Simulation summary

formula & system & theory & near-Fermi-level density of states (DOS, window half-width ≈ 0.4 eV) [states/eV per atom] \\
\hline
AlB2-type scandium diboride & Se replacing B (Se$_{B}$), 1 out of 16 & WC & 0.266 \\